First-principles data

[r2SCAN meta-GGA] ThIrGe3 (I4mm, no. 107): volume per atom = 19.6 Å³ per atom
[r2SCAN+rVV10] Ba2BiScO6 (Fm-3m): volume per atom = 14.6 Å³ per atom